DFT results

gaseous V(tBu)Cl3, name: (tert-butyl)trichlorovanadium / ωB97M-V//ωB97X-D3(BJ) / change in the cation's energy on relaxing from the neutral's geometry (the cation is rearranged) -0.76 eV / change in the anion's energy on relaxing from the neutral's geometry (the anion is rearranged) -0.65 eV
N replacing O, plus added F, near the interface of an amorphous HfO2 layer on amorphous In2O3, within non-crystalline In2O3, 5.5 Å from interface no. 1 / r2SCAN (remark: one site in one model; one charge is only metastable; the glass itself may hold the carrier; includes a wider rearrangement of the stack; an unsure charge correction; its depth differs with its charge; the same calculation in HSE06 missed its lab check) / transition level above valence band of amorphous In2O3 (+6/+4) 1.13 eV
the gas-phase protolysis MoO2I2 + (CH3)3CNH2 → MoO2((CH3)3CNH)I + HI / PBE0-D3(BJ)//ωB97X-D3(BJ) (remark: the same calculation in ωB97M-V missed its lab check on transition metals' reaction enthalpies) / reaction enthalpy at 298 K 18.0 kJ/mol
W (Im-3m), carbon interstitial at a 71° mixed dislocation with Burgers vector b = 1/2⟨111⟩, b = 1/2⟨111⟩, ξ ∥ ⟨111⟩, (110) glide plane, defect repeated periodically every 8.2 Å along the line / RPBE on PBEsol geometries (remark: the same calculation in r2SCAN missed its lab check) / binding energy to the dislocation (positive if they attract) 1.73 eV